| crystal | space group | system | method | remark | formation energy [eV per atom] |
|---|---|---|---|---|---|
| Ba4CuAgSc2O8 | I4/mmm | - | PBEsol | - | -2.00 |
| Cu2SiTe3 | Imm2 | - | LDA | doubtful: it includes the strain energy of another functional's geometry | -0.03 |
| BeCd₅Te₆ | #156 | - | PBEsol | - | -0.33 |
| CrPtGa | #156 | - | r2SCAN | - | -0.34 |
| Sc₁₀MnRu | #2 | - | HSE06 | - | -0.02 |
| CoNi5Al | I4mm | - | PET-OMat-S (machine-learned potential) | - | -0.14 |
| MnFe₈Pt₂Pd | #38 | - | HSE06 | not the ground state; doubtful: it includes the strain energy of another functional's geometry | -0.27 |
| SrSbO₃ | #12 | - | PBEsol | - | -2.15 |
| NiAuPd₃Al | #187 | - | r2SCAN | - | -0.25 |
| CdLaCuAsP | #8 | - | PET-OMAD-S (machine-learned potential) | - | -0.69 |
| Ag2InAsS4 | Ama2 | - | AM05 | doubtful: it includes the strain energy of another functional's geometry | -0.16 |
| AgAlSe₂ (silver aluminum selenide) | #156 | - | r2SCAN | - | -0.65 |
| In2Cu3 | R-3m | - | r2SCAN | - | 0.26 |
| Ga₂Sn₄BiAs | #39 | - | PET-OMat-S (machine-learned potential) | - | 0.02 |
| MnW₅ | #65 | FM ordering | PBEsol | - | 0.09 |
| Pb₂Hg₆Se₄Te₃S | #42 | - | HSE06 | - | -0.28 |